| Formula | Case | Theory | Remark | Result |
|---|---|---|---|---|
| gaseous BEt2Cl⁻ | doublet, anion of: chlorodiethylborane | ωB97X-D3(BJ) | the ion is at best metastable | zero-point energy 3.663 eV |
| gaseous GaMe2(NiPr2)⁻ | doublet, anion of: (diisopropylamido)dimethylgallium | ωB97X-D3(BJ) | the ion is at best metastable | zero-point energy 7.215 eV |
| gaseous CrO2H2⁻ | doublet, anion of: dihydridodioxochromium | ωB97X-D3(BJ) | - | zero-point energy 0.522 eV; lowest harmonic wavenumber 343 cm-1; highest harmonic wavenumber 1855 cm-1 |
| gaseous GaH(NEtMe)⁺ | singlet, cation of: (ethylmethylamido)hydridogallium | ωB97X-D3(BJ) | - | zero-point energy 3.208 eV |